CaLa7Ta7SeO32 in P1 by r2SCANh -> atomic volume 13.3 Å3/atom
CdPdIn2Te4 in I-42m by r2SCAN+rVV10 -> atomic volume 33.1 Å3/atom